DFT results

Calculations on an In atom (neighbours O at 2.11, 2.15, 2.15 and 2.24 Å; nearest metal Ga at 3.08 Å; 2.11 Å from the defect) with the most spin in its sphere at an O vacancy (charge +1; the missing O was bonded to 1 In and 3 Ga; nearest metals Ga at 2.1 Å, In at 2.1 Å, Ga at 2.2 Å, Ga at 2.4 Å and Ga at 3.2 Å) in a-In-Ga-O (cation ratio In:Ga = 1:2) with HSE06 on r2SCAN geometries (remark: not checked against measurements; a learned potential made the glass; it may ionize in a larger cell; this method's Ga and In couplings were 30 to 70% too small in two measured radicals; the isotropic part lacks core polarization; this form is never the stable one in HSE06) yield an isotropic hyperfine parameter a for In-115 of 4387 MHz, a smallest-magnitude principal value of the ¹¹⁵In hyperfine tensor of 4313 MHz, an intermediate-magnitude principal value of the ¹¹⁵In hyperfine tensor of 4314 MHz and a ¹¹⁵In hyperfine coupling tensor principal component (largest in magnitude) of 4535 MHz.